With ωB97M-V//ωB97X-D3(BJ), we obtain for gaseous C5H5 (SMILES [C]1=CCC=C1) (remark: not checked against measurements) an adiabatic ionization potential of 7.99 eV.
With ωB97M-V//ωB97X-D3(BJ), we obtain for gaseous CH3CH2NCH2 (remark: not checked against measurements) an adiabatic ionization potential of 8.84 eV.
Calculations on gaseous WCl5(NEtMe) (name: pentachloro(ethylmethylamido)tungsten) with r2SCAN-D4//ωB97X-D3(BJ) (remark: not checked against measurements; the ion is at best metastable) yield an adiabatic ionization potential of 8.44 eV.
With ωB97M-V//ωB97X-D3(BJ), we obtain for gaseous ScClI (name: chloroiodoscandium) (remark: not checked against measurements) an adiabatic ionization potential of 7.20 eV.
Calculations on gaseous HfF3(OMe2) (name: (dimethyl ether)trifluorohafnium) with ωB97M-V//ωB97X-D3(BJ) (remark: not checked against measurements) yield an adiabatic ionization potential of 5.57 eV.
With r2SCAN-D4//ωB97X-D3(BJ), we obtain for gaseous Rh(NMe2)3 (name: tris(dimethylamido)rhodium) (remark: not checked against measurements; a structure keeps a stray imaginary mode) an adiabatic ionization potential of 6.42 eV.
With r2SCAN-D4//ωB97X-D3(BJ), we obtain for gaseous CuF(NH2) (name: amidofluorocopper) (remark: not checked against measurements; a ground state's spin is unsure) an adiabatic ionization potential of 10.03 eV.
Calculations on gaseous BHPh (name: hydrido(phenyl)boron) with ωB97M-V//ωB97X-D3(BJ) (remark: not checked against measurements) yield an adiabatic ionization potential of 6.35 eV.
Calculations on gaseous InBr2(NCMe) (name: (acetonitrile)dibromoindium) with ωB97M-V//ωB97X-D3(BJ) (remark: not checked against measurements) yield an adiabatic ionization potential of 6.49 eV.
With r2SCAN-D4//ωB97X-D3(BJ), we obtain for gaseous CrI3 (name: chromium triiodide) (remark: not checked against measurements) an adiabatic ionization energy (AIE) including structural rearrangement of the cation of 9.27 eV and an adiabatic electron affinity (EA_a) of 3.59 eV.
With PBE0-D3(BJ)//ωB97X-D3(BJ), we obtain for gaseous GaF3(CO) (name: carbonyltrifluorogallium) (remark: not checked against measurements; DFT may falsely share the charge between the ion's pieces) an IP_ad (cation is a complex of weakly interacting fragments) of 12.14 eV.
With ωB97M-V//ωB97X-D3(BJ), we obtain for gaseous GeCl(OH2) (name: aquachlorogermanium) (remark: not checked against measurements) an adiabatic ionization potential of 6.36 eV.
Calculations on gaseous FeOBr (name: bromooxoiron) with r2SCAN-D4//ωB97X-D3(BJ) (remark: not checked against measurements; the double hybrid and the other functionals disagree) yield an adiabatic ionization potential of 9.67 eV.
Calculations on gaseous Co(O)H2 (name: dihydridooxocobalt) with PBE0-D3(BJ)//ωB97X-D3(BJ) (remark: not checked against measurements; the double hybrid and the other functionals disagree; a species has a lower, rearranged form; the neutral has a lower form) yield an adiabatic ionization energy (AIE) including structural rearrangement of the cation of 4.30 eV and a vertical electron affinity of 1.67 eV.
Calculations on gaseous (CH3)2CHNC(CH3)N with ωB97M-V//ωB97X-D3(BJ) (remark: not checked against measurements) yield an adiabatic ionization energy (AIE) including structural rearrangement of the cation of 5.55 eV.
Calculations on gaseous FeBr2(CO)2 (name: dibromodicarbonyliron) with PBE0-D3(BJ)//ωB97X-D3(BJ) (remark: not checked against measurements; a ground state's spin is unsure) yield an adiabatic ionization potential of 8.79 eV.
With ωB97M-V//ωB97X-D3(BJ), we obtain for gaseous BClI (name: chloroiodoboron) an adiabatic ionization potential of 6.93 eV.
With ωB97M-V//ωB97X-D3(BJ), we obtain for gaseous Pt(CO)(OH2) (name: aqua(carbonyl)platinum) (remark: not checked against measurements) an adiabatic ionization potential of 7.84 eV.
With ωB97M-V//ωB97X-D3(BJ), we obtain for gaseous Zr(SiH3)3 (name: tris(silyl)zirconium) (remark: not checked against measurements) an adiabatic ionization energy (AIE) including structural rearrangement of the cation of 5.66 eV.
Calculations on gaseous WMe3 (name: trimethyltungsten) with r2SCAN-D4//ωB97X-D3(BJ) (remark: not checked against measurements; a ground state's spin is unsure) yield an adiabatic ionization potential of 6.82 eV.
Calculations on gaseous CH3CH2C(O)CH2 with ωB97M-V//ωB97X-D3(BJ) (remark: not checked against measurements) yield an adiabatic ionization energy (AIE) including structural rearrangement of the cation of 6.61 eV.
Calculations on gaseous NHBr2 (name: dibromoamine) with PBE0-D3(BJ)//ωB97X-D3(BJ) (remark: not checked against measurements) yield an adiabatic ionization potential of 9.00 eV, a vertical electron affinity of 0.75 eV, an adiabatic electron affinity (anion is a weakly bound complex of fragments) of 2.32 eV and a VDE (anion optimizes to a loose complex of fragments) of 3.87 eV.
Calculations on gaseous CuCp2 (name: bis(cyclopentadienyl)copper) with ωB97M-V//ωB97X-D3(BJ) (remark: not checked against measurements) yield an adiabatic ionization energy (AIE) including structural rearrangement of the cation of 6.13 eV, a vertical electron affinity of 1.55 eV and a vertical detachment energy of the rearranged anion of 2.55 eV.
With B2GP-PLYP-D3(BJ)//ωB97X-D3(BJ), we obtain for gaseous WO2F2 (name: difluorodioxotungsten) (remark: not checked against measurements) an adiabatic ionization potential of 12.20 eV, a vertical electron affinity of 0.30 eV, an adiabatic electron affinity (EA_a) of 1.53 eV and a VDE (anion) of 2.50 eV.